{"formula": "first transition state in the aqueous cleavage of the Si-H bond of SiH(GeH3)F-H (a cluster model of SiGe) by HF", "case": "3 further explicit waters, etchant at 1 mol/L, associative path; at this point: Si-F forms", "xc": "B3LYP-D4/C-PCM", "length of the Si–H bond to the leaving group [Å]": 1.477, "magnitude of the imaginary wavenumber [cm^-1]": 81, "forming Si–F bond distance [Å]": 2.346, "angle between the incoming and leaving groups at the reaction center [deg]": 77}
{"formula": "reactant complex of the gas-phase oxidative addition WCp2 + SiH2Cl2 → WH(SiHCl2)Cp2", "case": "triplet", "xc": "ωB97X-D3(BJ)", "length of the Si–H bond that is cleaved in the reaction [Å]": 1.47, "bond order (Mayer) of the Si–H bond broken on going from reactants to products": 0.94, "W–Si separation for the bond created by the reaction [Å]": 4.40, "bond order (Mayer) of the W–Si bond formed on going from reactants to products": 0.00, "W–H separation for the bond created by the reaction [Å]": 3.44, "bond order (Mayer) of the W–H bond formed on going from reactants to products": 0.00}
{"formula": "gaseous SiH2BrI", "case": "name: bromoiodosilane", "xc": "ωB97X-D3(BJ)", "Si–H distance (center to ligand) [Å]": 1.472, "Si-Br internuclear distance [Å]": 2.203, "Si-I internuclear distance [Å]": 2.407, "∠Br–Si–H [deg]": 108, "∠Br–Si–I [deg]": 110, "H–Si–H interatomic angle [deg]": 112}
{"formula": "first transition state in the aqueous cleavage of the Si-H bond of SiH(SiH3)2-H (a cluster model of silicon) by HF2⁻", "case": "no further explicit waters, etchant at 1 mol/L, associative path; at this point: Si-F forms", "xc": "B3LYP-D4/C-PCM", "length of the Si–H bond to the leaving group [Å]": 1.497, "magnitude of the imaginary wavenumber [cm^-1]": 92, "forming Si–F bond distance [Å]": 1.817, "angle between the incoming and leaving groups at the reaction center [deg]": 89}